DFT results

[GW (G0W0 from r²SCAN)] ecandrewsite (TiZnO₃): calculated minimum direct energy gap = 5.005 eV; vs experiment: band gap 3.1 eV
[GGA-PBEsol] Al2SnTe [I-42d]: C33 = 67.90 GPa, C44 = 29.23 GPa, isotropic Poisson ratio (VRH) = 0.282, polycrystalline longitudinal elastic wave velocity v_l = 4.285 km s⁻¹, shear sound speed (polycrystalline) = 2.361 km s⁻¹, Debye temperature from elastic constants = 252.1 K